Computed values

formula & system & method & remark & mean energy change of the reaction on going from zero to this coverage [eV] & coverage-averaged reaction energy, 5.2 nm⁻² → this coverage [eV] \\
\hline
Si(111)(2×2) + 7.8 Cl/nm², adsorbed on the bare adatom–rest-atom surface & reaction 1/2 Cl2(g) → Cl(surface), 1.53 nm² surface cell & r²SCAN+rVV10 & this method missed its lab check on metals; a rebuilt layer, which a real surface needn't reach & -2.72 & -2.66 \\